First-principles data

Q: What does r2SCAN+rVV10 give for B3 (zinc blende) ZnO containing 8.33 at.% substitutional Na (cation-site basis) and 4.17% compensating V_O (O-site basis) (fully relaxed, single Zn44Na4O46 SQS)?
A: The effective coordination number of Zn is 3.9, the d_mean(Zn), bond length is 1.959 Å, the effective coordination number of Na is 3.2, the d_mean(Na), bond length is 2.208 Å, the effective coordination number of O is 3.9 and the d_mean(O), bond length is 1.967 Å.

Q: What does r2SCAN+rVV10 give for layered hexagonal (held flat) ZnO with Na on 4.17% of the cation sites and B on 4.17% of the cation sites (stress-free, one quasi-random Zn44Na2B2O48 cell)?
A: The effective coordination number of Zn is 4.1, the d_mean(Zn), bond length is 2.003 Å, the effective coordination number of Na is 4.5, the d_mean(Na), bond length is 2.178 Å, the effective coordination number of B is 3.0 and the d_mean(B), bond length is 1.421 Å.